DFT results

According to HSE06, O3-sodium titanium disulfide (11-20) (10.4-Å-thick slab) has a vacuum work function of 3.7 eV.
According to PBEsol, the (11-20) surface of Y2Cu6Al (P-3m1) (10.7 Å film) has a vacuum work function of 4.3 eV.
According to r2SCAN, the (110) surface of MnRuNiGa (F-43m) (4.1 Å film) has a vacuum work function of 4.5 eV.
At the r2SCAN level, the (110) surface of PtNiCu3 (Imm2) (6.3 Å film) shows a vacuum work function of 5.1 eV.
According to PBEsol, a film with its surfaces parallel to the (100) planes of YIr2P2 (ca. 8 Å thick, in the ordered crystal's own setting, outermost Ir sites occupied by Pt) has a vacuum work function of 4.4 eV.
At the r2SCAN level, the (100) surface of YPdBi2 (P4/nmm) (9.2 Å film) shows a vacuum work function of 3.9 eV.
At the HISS level, the (100) surface of FeIr2Pt (I-4m2) (5.7 Å film) (remark: doubtful) shows a vacuum work function of 5.1 eV.
At the r2SCAN level, Pd2NiSb6 (10-10) (No. 162) (17.2-Å-thick slab) shows a vacuum work function of 4.7 eV.
According to r2SCAN+SOC, Sc2SiSe (11-20) (No. 166) (5.7-Å-thick slab) has a vacuum work function of 4.0 eV.
According to optPBE-vdW, a sheet of VTe3 (P21/m) (2 layers) has a vacuum work function of 4.9 eV.
At the HSE06 level, MgPdAu6 (100) (No. 139) (4.0-Å-thick slab) shows a vacuum work function of 4.9 eV.
At the r2SCAN+SOC level, Ta2NbWC2 (11-20) (No. 156) (7.7-Å-thick slab) shows a vacuum work function of 3.7 eV.